Calculated properties

1. Cs4Au2PSb (space group Amm2): PET-MAD-S 1.6 (machine-learned potential) lowest optical phonon at the zone centre (negative if imaginary) 33.13 cm⁻¹